Relaxed structures from a DFT study of O on As's site at the B core of the 30° Shockley partial in BAs (F-43m)

They can include metastable forms and reference structures, such as a clean host or a free molecule. Learned potentials proposed many of the starting structures, and made any amorphous part.

The defect in the dipole's cell (As287B288O, net moment 1 μB), relaxed in r2SCAN:
576
Lattice="18.0959 -16.6167 0.8433 17.1672 16.6167 -0.6945 0 0 13.5337" pbc="T T T"
As 10.553 7.958 -0.28
B 12.527 8.646 -0.182
B 24.259 8.634 -0.202
As 12.544 10.733 -0.175
B 14.578 3.107 -0.06
As 14.527 5.18 -0.12
As 20.399 5.176 -0.089
B 16.484 5.866 -0.095
B 22.338 5.872 -0.128
As 16.465 7.938 -0.112
As 22.319 7.934 -0.142
B 18.421 8.624 -0.103
As 18.426 10.695 -0.083
B 14.525 11.398 -0.098
B 20.378 11.381 -0.098
As 18.511 2.412 -0.018
B 20.446 3.108 -0.039
As 14.573 13.47 -0.035
As 20.403 13.453 -0.045
B 16.547 14.164 -0.004
As 16.665 -0.353 0.088
B 12.8 0.334 0.076
B 18.595 0.34 0.069
B 22.663 -2.41 0.219
As 10.906 -0.386 0.152
B 10.941 -2.472 0.258
B 9.053 -5.304 0.407
B 26.702 -5.085 0.443
As 9.054 -3.283 0.399
As 26.725 -2.947 0.362
O 29.078 -0.743 0.428
As 7.091 -5.939 0.503
B 28.843 -2.139 0.535
B 5.177 -2.474 0.607
As 5.226 -0.372 0.74
B 3.342 0.352 0.825
As 34.762 -0.359 0.973
B 32.84 0.347 1.003
As 3.546 2.435 1.006
B 5.552 3.114 1.08
As 5.596 5.195 1.153
B 29.135 3.174 1.337
As 29.142 5.228 1.343
B 7.582 5.863 1.313
B 9.569 8.684 1.372
As 9.649 2.367 1.496
As 27.22 2.504 1.539
As 11.564 5.175 1.487
B 13.528 5.872 1.55
B 25.254 5.906 1.458
As 13.515 7.953 1.525
As 25.241 7.956 1.459
B 11.608 3.095 1.56
B 23.365 3.123 1.6
As 17.471 5.174 1.608
As 23.324 5.19 1.552
B 19.418 5.863 1.601
As 19.397 7.931 1.585
B 15.483 8.632 1.574
B 21.344 8.619 1.56
As 15.495 10.706 1.594
As 21.343 10.682 1.575
B 17.459 11.393 1.617
As 8.094 -0.563 1.747
B 21.539 0.347 1.733
As 15.576 2.413 1.659
As 21.438 2.418 1.654
B 17.521 3.104 1.66
As 17.499 13.467 1.677
B 19.458 14.161 1.672
B 17.745 -13.477 1.849
As 13.749 -0.361 1.802
As 19.604 -0.351 1.762
As 25.436 -0.311 1.78
B 9.905 0.314 1.809
B 15.679 0.341 1.769
As 15.785 -14.18 1.863
As 17.796 -11.405 1.911
B 19.759 -10.713 1.924
As 19.78 -8.637 1.949
B 15.865 -7.947 1.949
As 15.851 -5.879 1.935
B 17.798 -5.186 1.922
As 17.754 -3.115 1.872
B 13.84 -2.433 1.887
B 19.699 -2.422 1.868
B 13.915 -10.703 1.968
As 13.92 -8.64 1.983
B 21.746 -7.947 1.987
As 21.743 -5.868 1.968
B 11.947 -5.213 1.995
B 23.709 -5.168 2.025
As 11.915 -3.145 1.952
As 23.683 -3.089 1.956
B 25.653 -2.368 2.007
As 25.698 -8.649 2.129
B 10.025 -7.984 2.087
As 10.017 -5.934 2.09
B 8.071 -2.57 2.081
As 27.679 -5.82 2.179
B 6.119 -5.256 2.216
B 29.648 -5.112 2.317
As 6.131 -3.203 2.25
As 29.692 -2.987 2.356
B 6.347 0.318 2.409
B 31.696 -2.411 2.502
As 2.382 -0.361 2.499
B 0.464 0.35 2.545
B 27.005 0.714 2.489
As 31.833 -0.325 2.662
As 6.555 2.388 2.765
B 30.041 0.525 2.983
As 30.088 2.527 3.008
As 8.579 5.144 3.05
B 8.578 3.033 3.089
B 10.554 5.863 3.14
B 28.169 5.923 3.056
As 10.553 7.966 3.099
B 26.205 3.288 3.189
As 26.207 5.293 3.151
As 22.322 7.934 3.24
B 24.267 8.625 3.179
B 12.522 8.666 3.188
As 12.532 10.766 3.192
As 12.62 2.403 3.301
As 24.321 2.46 3.306
B 14.573 3.104 3.324
B 20.452 3.106 3.341
As 14.524 5.178 3.261
As 20.404 5.175 3.293
B 16.482 5.865 3.287
B 22.344 5.872 3.253
As 16.465 7.937 3.269
B 18.422 8.625 3.279
As 18.429 10.697 3.297
B 14.516 11.417 3.279
B 20.384 11.384 3.283
As 14.561 13.495 3.345
As 20.418 13.457 3.334
B 18.616 0.341 3.446
B 24.364 0.369 3.425
As 18.516 2.412 3.363
B 16.537 14.172 3.382
As 18.701 -14.177 3.526
B 20.677 -13.477 3.549
As 16.682 -0.352 3.466
As 22.478 -0.34 3.463
B 12.742 0.333 3.48
B 14.862 -13.437 3.592
As 14.889 -11.38 3.641
As 20.733 -11.403 3.616
B 16.836 -10.698 3.615
As 16.847 -8.631 3.637
B 18.8 -7.943 3.637
As 18.787 -5.873 3.623
B 14.87 -5.191 3.628
B 20.742 -5.184 3.641
As 14.829 -3.122 3.58
As 20.699 -3.113 3.585
B 10.928 -2.46 3.645
B 16.764 -2.424 3.552
B 22.649 -2.408 3.604
As 10.81 -0.393 3.556
B 22.71 -10.721 3.676
As 22.735 -8.637 3.695
B 12.946 -7.952 3.688
As 12.932 -5.89 3.675
As 11.004 -8.65 3.756
B 24.709 -7.946 3.788
As 24.716 -5.848 3.752
B 9.029 -5.24 3.795
B 26.692 -5.125 3.836
As 9.016 -3.173 3.791
As 26.708 -3.018 3.786
As 7.09 -5.935 3.885
B 5.207 -2.479 3.987
B 28.735 -2.352 4.088
As 5.342 -0.391 4.097
B 3.414 0.342 4.178
B 27.164 0.617 4.197
As 34.737 -0.352 4.365
As 28.941 -0.284 4.441
B 32.806 0.363 4.411
As 3.559 2.429 4.38
B 5.558 3.106 4.452
As 5.599 5.189 4.531
B 29.125 3.24 4.707
As 29.139 5.268 4.732
B 7.583 5.857 4.694
As 27.201 2.57 4.805
B 9.566 8.668 4.76
As 9.622 2.357 4.885
B 11.595 3.085 4.944
As 11.558 5.17 4.869
As 23.317 5.197 4.946
B 13.525 5.87 4.927
B 25.247 5.918 4.875
As 13.513 7.954 4.898
As 25.238 7.964 4.864
B 21.343 8.617 4.942
As 15.579 2.412 5.038
As 21.428 2.421 5.048
B 17.522 3.104 5.04
B 23.349 3.132 4.996
As 17.472 5.173 4.988
B 19.418 5.863 4.982
As 19.397 7.93 4.967
B 15.482 8.632 4.951
As 15.494 10.709 4.968
As 21.341 10.678 4.959
B 17.46 11.393 4.995
B 19.465 14.161 5.048
As 25.482 -0.278 5.077
B 15.689 0.341 5.138
B 21.513 0.349 5.144
As 17.504 13.467 5.052
B 17.748 -13.472 5.239
As 13.766 -0.361 5.166
As 19.589 -0.35 5.165
B 9.798 0.301 5.246
As 15.786 -14.166 5.256
As 17.797 -11.399 5.297
B 19.76 -10.709 5.31
As 19.78 -8.634 5.333
B 15.869 -7.94 5.334
As 15.852 -5.875 5.321
B 17.798 -5.184 5.307
As 11.919 -3.145 5.328
As 17.752 -3.114 5.258
As 23.68 -3.081 5.339
B 13.843 -2.433 5.264
B 19.696 -2.421 5.255
B 13.92 -10.686 5.353
As 13.924 -8.628 5.37
B 21.746 -7.946 5.372
As 21.742 -5.866 5.352
B 11.949 -5.212 5.373
B 23.708 -5.165 5.409
B 25.646 -2.345 5.384
As 25.696 -8.658 5.513
B 10.024 -7.981 5.463
As 10.018 -5.934 5.456
B 8.046 -2.565 5.548
As 27.675 -5.846 5.575
B 6.115 -5.262 5.604
As 6.118 -3.212 5.649
B 29.656 -5.171 5.732
As 29.691 -3.084 5.799
B 6.234 0.334 5.849
B 31.691 -2.426 5.894
As 8.036 -0.56 5.911
As 2.412 -0.362 5.855
B 0.492 0.351 5.904
As 31.798 -0.336 6.095
B 29.849 0.393 6.22
As 6.529 2.397 6.16
As 30.033 2.474 6.353
As 8.573 5.141 6.436
B 28.169 5.926 6.45
B 8.567 3.035 6.477
As 26.233 5.222 6.541
B 10.552 5.854 6.525
As 10.554 7.952 6.485
B 26.254 3.15 6.566
As 14.527 5.18 6.641
B 22.336 5.876 6.641
As 16.466 7.937 6.649
As 22.318 7.937 6.626
B 12.529 8.637 6.575
B 24.259 8.637 6.567
As 12.547 10.72 6.584
As 12.629 2.404 6.68
As 18.508 2.413 6.749
As 24.34 2.448 6.681
B 14.579 3.107 6.704
B 20.442 3.109 6.728
As 20.398 5.177 6.678
B 16.484 5.865 6.668
B 18.422 8.623 6.661
As 18.427 10.694 6.679
B 14.525 11.397 6.66
B 20.38 11.381 6.667
As 14.575 13.472 6.723
As 20.407 13.452 6.718
As 22.543 -0.337 6.835
B 12.8 0.334 6.843
B 18.592 0.341 6.836
B 24.484 0.384 6.776
B 16.55 14.166 6.759
As 18.713 -14.177 6.906
B 20.686 -13.48 6.927
B 16.758 -2.423 6.937
As 10.907 -0.386 6.919
As 16.663 -0.352 6.854
B 14.827 -13.466 6.976
As 14.873 -11.396 7.026
As 20.736 -11.406 6.997
B 16.827 -10.708 7
As 16.842 -8.636 7.021
B 18.797 -7.946 7.021
As 18.786 -5.874 7.007
B 14.866 -5.189 7.013
B 20.742 -5.183 7.025
As 14.823 -3.121 6.965
As 20.7 -3.109 6.968
B 10.941 -2.472 7.025
B 22.652 -2.408 6.988
B 22.712 -10.727 7.057
As 10.997 -8.641 7.148
As 22.734 -8.641 7.078
B 12.942 -7.951 7.075
As 12.927 -5.889 7.062
As 24.71 -5.854 7.137
B 24.706 -7.952 7.171
B 9.054 -5.304 7.176
B 26.682 -5.131 7.221
As 9.055 -3.283 7.167
As 26.686 -3.019 7.175
As 7.091 -5.937 7.27
B 5.179 -2.476 7.372
B 28.708 -2.374 7.5
As 5.227 -0.373 7.504
B 3.343 0.351 7.588
As 34.775 -0.357 7.727
B 32.859 0.351 7.771
As 3.545 2.434 7.773
B 5.551 3.111 7.847
As 28.847 -0.296 7.916
As 5.594 5.19 7.92
B 29.114 3.184 8.098
As 29.139 5.232 8.115
B 7.58 5.855 8.08
B 9.566 8.659 8.142
B 25.248 5.919 8.239
As 25.238 7.964 8.235
As 9.648 2.366 8.262
As 27.178 2.527 8.284
B 11.608 3.092 8.326
As 11.564 5.171 8.253
As 23.319 5.197 8.323
B 13.531 5.865 8.312
As 13.519 7.94 8.285
B 15.486 8.625 8.334
B 21.343 8.62 8.328
As 21.342 10.682 8.342
As 15.575 2.414 8.426
As 21.43 2.421 8.423
B 17.52 3.105 8.427
B 23.353 3.131 8.371
As 17.47 5.175 8.374
B 19.417 5.864 8.369
As 19.396 7.931 8.352
As 15.501 10.697 8.352
B 17.463 11.389 8.379
As 17.509 13.463 8.436
B 19.464 14.16 8.435
As 8.094 -0.564 8.515
As 19.595 -0.35 8.533
As 25.389 -0.297 8.534
B 15.679 0.342 8.537
B 21.522 0.349 8.506
As 15.792 -14.176 8.63
B 17.75 -13.476 8.616
As 17.751 -3.115 8.64
B 19.694 -2.422 8.636
As 13.749 -0.361 8.57
B 9.905 0.313 8.576
As 17.797 -11.404 8.678
B 13.914 -10.7 8.74
B 19.759 -10.714 8.692
As 19.778 -8.639 8.716
B 15.866 -7.946 8.718
As 15.851 -5.879 8.704
As 21.736 -5.873 8.736
B 17.797 -5.186 8.69
As 11.915 -3.144 8.72
As 23.663 -3.095 8.726
B 13.84 -2.433 8.655
As 13.92 -8.638 8.754
B 21.743 -7.951 8.755
B 11.947 -5.212 8.765
B 23.698 -5.175 8.794
B 8.07 -2.57 8.848
B 25.617 -2.363 8.778
As 25.694 -8.662 8.897
B 10.024 -7.981 8.865
As 10.017 -5.932 8.864
B 27.161 0.567 8.941
As 27.677 -5.859 8.954
B 6.119 -5.256 8.985
As 6.131 -3.203 9.018
B 29.668 -5.205 9.105
As 29.71 -3.132 9.157
B 6.345 0.316 9.176
B 31.716 -2.453 9.266
As 2.387 -0.363 9.262
B 0.47 0.347 9.307
As 31.907 -0.368 9.44
B 30.032 0.334 9.522
As 6.554 2.385 9.532
As 30.08 2.433 9.723
As 8.578 5.139 9.818
B 28.174 5.902 9.835
B 8.577 3.029 9.857
B 26.209 3.277 9.938
As 26.209 5.282 9.923
B 10.554 5.854 9.909
As 10.554 7.952 9.87
As 14.524 5.178 10.03
B 22.343 5.873 10.025
As 16.465 7.937 10.036
As 22.321 7.935 10.01
B 12.533 8.628 9.959
B 18.422 8.624 10.046
B 24.266 8.626 9.953
As 12.553 10.705 9.966
B 14.531 11.385 10.042
As 12.62 2.403 10.069
As 18.515 2.413 10.133
As 24.325 2.455 10.062
B 14.573 3.104 10.093
B 20.451 3.107 10.112
As 20.403 5.176 10.063
B 16.482 5.865 10.055
As 18.43 10.696 10.065
B 20.384 11.384 10.051
As 14.593 13.454 10.1
As 20.418 13.457 10.101
B 16.556 14.16 10.141
As 16.682 -0.352 10.236
As 22.474 -0.339 10.231
B 12.742 0.334 10.248
B 18.615 0.342 10.218
B 24.357 0.367 10.171
As 18.699 -14.18 10.295
B 20.676 -13.479 10.317
As 14.828 -3.123 10.349
B 16.763 -2.424 10.32
As 10.81 -0.393 10.323
B 14.845 -13.476 10.354
As 14.878 -11.406 10.408
As 20.731 -11.407 10.384
B 16.828 -10.712 10.382
B 22.708 -10.725 10.443
As 16.841 -8.641 10.404
B 18.795 -7.95 10.405
As 12.932 -5.894 10.445
As 18.783 -5.878 10.391
B 14.869 -5.193 10.396
B 20.737 -5.187 10.409
As 20.691 -3.115 10.351
B 10.927 -2.459 10.413
B 22.636 -2.41 10.372
As 11.008 -8.664 10.531
As 22.731 -8.642 10.463
B 12.945 -7.957 10.459
As 24.71 -5.86 10.518
As 26.696 -3.047 10.542
B 24.704 -7.955 10.555
B 9.028 -5.239 10.566
B 26.684 -5.146 10.598
As 9.015 -3.172 10.56
As 7.089 -5.934 10.657
B 5.207 -2.479 10.755
B 28.736 -2.434 10.821
B 27.232 0.54 10.763
As 5.34 -0.392 10.866
B 3.411 0.341 10.947
As 28.99 -0.383 11.115
As 34.755 -0.362 11.132
As 3.558 2.428 11.149
B 32.833 0.334 11.175
B 5.557 3.105 11.22
As 5.598 5.188 11.299
As 27.218 2.483 11.507
B 29.145 3.128 11.475
As 29.152 5.194 11.497
B 7.582 5.855 11.462
B 9.565 8.665 11.528
As 11.558 5.168 11.64
B 25.255 5.904 11.645
As 25.242 7.955 11.635
As 9.622 2.357 11.653
B 11.595 3.085 11.713
As 23.322 5.191 11.714
B 13.526 5.865 11.701
As 13.516 7.945 11.676
As 19.395 7.93 11.736
B 15.484 8.627 11.723
B 21.342 8.618 11.711
As 15.499 10.701 11.743
As 21.339 10.679 11.728
As 25.526 -0.29 11.775
As 15.579 2.413 11.807
As 21.435 2.419 11.816
B 17.522 3.105 11.809
B 23.361 3.125 11.759
As 17.471 5.174 11.757
B 19.417 5.863 11.751
B 17.463 11.39 11.765
As 17.506 13.463 11.822
B 19.465 14.159 11.818
As 13.766 -0.361 11.934
As 19.595 -0.351 11.937
B 15.688 0.342 11.907
B 21.523 0.347 11.915
As 15.775 -14.193 12.024
B 17.737 -13.481 12.007
As 17.751 -3.116 12.026
B 13.843 -2.433 12.032
B 19.695 -2.423 12.024
B 9.797 0.302 12.014
As 17.791 -11.409 12.064
B 13.914 -10.712 12.12
B 19.755 -10.714 12.077
As 13.92 -8.647 12.137
As 19.777 -8.639 12.1
B 15.864 -7.951 12.102
B 21.744 -7.948 12.139
As 15.85 -5.882 12.089
As 21.741 -5.868 12.119
B 11.948 -5.214 12.141
B 17.796 -5.188 12.074
As 11.918 -3.146 12.095
As 23.676 -3.083 12.095
B 25.635 -2.349 12.131
B 10.025 -7.987 12.231
As 10.019 -5.937 12.223
B 23.706 -5.165 12.173
As 25.696 -8.66 12.28
As 27.677 -5.851 12.338
B 8.044 -2.563 12.316
B 6.113 -5.26 12.373
As 6.116 -3.211 12.418
B 29.67 -5.217 12.484
As 29.736 -3.16 12.499
B 31.735 -2.477 12.632
As 2.41 -0.363 12.628
B 6.233 0.335 12.617
As 8.034 -0.559 12.679
B 0.488 0.346 12.679
As 31.836 -0.395 12.835
As 6.529 2.398 12.927
B 29.79 0.027 12.989
As 29.99 2.304 13.164
B 8.567 3.036 13.245
As 8.574 5.144 13.204
B 28.179 5.898 13.203
B 26.286 3.083 13.312
As 26.252 5.181 13.3
B 10.552 5.859 13.294
As 12.629 2.404 13.448
As 24.359 2.433 13.442
B 24.545 0.379 13.521
As 22.578 -0.341 13.599
As 18.709 -14.18 13.674
B 14.786 -13.527 13.748
B 20.684 -13.48 13.695
As 14.823 -3.123 13.732
As 20.705 -3.109 13.735
B 16.758 -2.425 13.704
As 14.854 -11.435 13.792
As 20.736 -11.405 13.764
B 16.814 -10.728 13.767
B 22.714 -10.723 13.824
As 16.835 -8.649 13.787
As 22.738 -8.635 13.845
B 12.942 -7.958 13.838
B 18.793 -7.953 13.788
As 12.926 -5.894 13.826
As 18.785 -5.877 13.773
B 14.865 -5.192 13.779
B 20.743 -5.184 13.791
As 11 -8.66 13.906
B 24.713 -7.939 13.936
As 24.724 -5.833 13.898
